Calculated properties

r2SCAN+rVV10 gives La6Ge2AsTe3 in C2/m a C11 of 138 GPa, a C12 of 19.6 GPa, a C13 of 25.4 GPa, a C22 of 108 GPa, a C23 of 57.2 GPa and a C33 of 100 GPa.
r²SCAN gives Ti2CrB6 in P6/mmm, #191 a magnetic moment of 0.2 μB/atom.